Computed values

formula	system	method	remark	log10 of the gas pressure in bar (25 °C)	log10 of the gas pressure in bar (100 °C)	log10 of the gas pressure in bar (400 °C)
excess hydrogen atom in a-Cu60Zr40	mean across supercells, equilibrium occupancy θ = 0.5 at the most stable site, ideal H2 gas	RPBE on rescaled r²SCAN geometries	the same calculation in r2SCAN missed its lab check on diffusion barriers; a learned potential made the glass	-15.0	-10.6	-2.7